crystal, space group, method, ΔE_f [eV per atom]
tetragonal RuIrGeV, P4mm, AM05, -0.3
Ru3Ir, P-6m2, MACE-MPA-0 (machine-learned potential), 0.0